Calculated properties

* BiGa<sub>4</sub>In<sub>12</sub>P<sub>15</sub> (I-43m): r2SCAN bulk modulus K 69 GPa